First-principles data

crystal & symmetry & system & method & remark & result \\
\hline
carbon ditelluride & Pbcn, orthorhombic & - & HSE06+D3(BJ) & doubtful: it includes the strain energy of another functional's geometry & formation energy from the elements 1.31 eV atom⁻¹ \\
Pt$_2$CuGa intermetallic & P4/mmm, tetragonal & - & mBEEF & - & average DOS within approximately ±0.2 eV of the Fermi level 0.192 states/eV per atom \\
ZrNbSi2Bi2 & P4mm & - & MS-PBEl & - & formation energy from the elements -0.31 eV atom⁻¹ \\
Pt2CuZn & Pmmm & - & HSEsol & - & average DOS within approximately ±0.2 eV of the Fermi level 0.240 states/eV per atom; Fermi velocity averaged over the Fermi surface 10.90 10⁵ m/s \\
B1 titanium carbide & - & - & optB88-vdW & - & average DOS within approximately ±0.2 eV of the Fermi level 0.147 states/eV per atom \\
La6In2GaGe & F222 & - & HSE06 & - & average DOS within approximately ±0.2 eV of the Fermi level 0.570 states/eV per atom \\
Bi3SbSe2Te4 & Pm & -2% biaxial strain in the (010) plane & rev-vdW-DF2 & - & energy difference ΔE with respect to the unstrained lattice 5.747 meV/atom; average in-plane stress (tensile positive) -1.483 GPa \\
iron gallium silicide (Fe$_5$Ga$_2$Si) & I4/mmm, tetragonal & - & PBEsol & without LO-TO splitting & ω$_{max}$(Γ) 372 1/cm \\
MgHCl & P63/mmc & +2.25% biaxial strain in the (11-20) plane & GLLB-SC & - & theoretical band-gap energy 6.51 eV \\
sodium tin telluride (NaSnTe$_2$) & I4/mcm, tetragonal & - & HSE06 & - & average DOS within approximately ±0.2 eV of the Fermi level 0.215 states/eV per atom \\
Cu2CdGeS2Se2 & C2 & - & TASK & - & effective mass of electrons 0.15 mₑ \\
CrW$_3$C$_2$N$_2$ & P3m1, trigonal & - & HSE06 & - & average DOS within approximately ±0.2 eV of the Fermi level 0.284 states/eV per atom \\
FeNi6Ge & P4/mmm & - & PBEsol & - & unit-cell edge length a 3.514 Å; lattice parameter c 6.999 Å; density 9.236 g/cm^3; nearest-neighbor distance averaged over all atoms 2.465 Å; shortest Ge–neighbor distance in the first coordination shell 2.485 Å; distance from germanium to the furthest atom in its first coordination sphere 2.501 Å \\
SrAu$_5$Zn intermetallic & I$\bar{4}$m2, tetragonal & - & r2SCAN & - & average volume per atom 19.7 A^3/atom \\
LaYSbAs & R3m & - & TPSS & - & average DOS within approximately ±0.2 eV of the Fermi level 0.144 states/eV per atom \\
InGaAlTe4 & P-421m & P-4 order with 33% unlike pairs & PBEsol & - & density 5.272 g/cm^3; nearest-neighbor distance averaged over all atoms 2.676 Å; unit-cell edge length a 6.642 Å; lattice parameter c 10.31 Å \\
scandium chromium oxide (ScCrO$_4$) & I4$_1$/amd, tetragonal & initial symmetry I41/amd & MS-B86bl & - & net magnetic moment μ 0.17 μ_B/atom \\
Ta$_4$CoCu$_3$Al$_4$ intermetallic & Amm2, orthorhombic & - & EAM (force field) & without LO-TO splitting & ω$_{max}$(Γ) 429 1/cm \\
Hg$_7$S$_3$Te$_4$ & R3m, rhombohedral & - & Stillinger-Weber (force field) & - & B$_0$ 50 GPa \\
Pt2Al & Pmma & -1.5% biaxial strain in the (001) plane & PBEsol & - & average volume per atom 14.2 A^3/atom \\
barium gold phosphide (Ba$_2$AuP) & R3m, rhombohedral & - & PBEsol & doubtful & mean clamped-ion dielectric constant 11.29; polarization-averaged long-wavelength refractive index 3.361 \\
TaV5Rh2 & P-4m2 & +2% biaxial strain in the (001) plane & PBEsol & doubtful: the average over energy may be far from the value at the Fermi level itself, and can even change the other way & average DOS within approximately ±0.2 eV of the Fermi level 0.834 states/eV per atom \\
ordered Be$_3$Cd$_{0.5}$Hg$_{0.5}$Se$_4$ & F$\bar{4}$3m, cubic & - & r2SCAN & - & effective mass of electrons 0.17 mₑ \\
SrCF & C2/m & - & PBEsol & - & G$_{Hill}$ 15.42 GPa; E$_{VRH}$ 42.42 GPa; ν (Hill average) 0.376; polycrystalline longitudinal elastic wave velocity v$_l$ 4.518 km s⁻¹; transverse acoustic velocity v$_T$ in polycrystalline form 2.017 km s⁻¹ \\